DFT results

- monoclinic ZrO₂(1̄11) hydroxylated to 4.5 bridged OH groups/nm², surface Zr atom (bonded to 6 O, and to O of the adsorbate; 1.3 Å below the adsorbate-free surface's top heavy atom) beside the adsorbed product of the step O-Hf(NEtMe)3* + H2O → O-Hf(NEtMe)2(OH)* + HNEtMe (earlier: Hf(NEtMe)4 binds at O-H and loses NEtMe as HNEtMe), adsorption density 0.75 nm⁻²: HSE06 ΔSCF on r2SCAN+rVV10 geometries (remark: its lab check passed, but had no case like this; the product may have lower forms; less sure, as electrons probably drifted into a level that the hole pulls down; less sure for a transition metal in a compound) ΔEB(Zr 3d5/2) relative to the substrate line 0.34 eV